Calculated properties

Au5Ag6Ga (Immm), (001) surface, 6.0 Å film | r²SCAN | work function: 4.55 eV
TiV3C2Ge2 (P3m1), Al substituting for Ge (6-fold site), 1 in 8 | r2SCAN+SOC | electronic density of states near the Fermi level (within about 0.4 eV): 0.579 states/eV per atom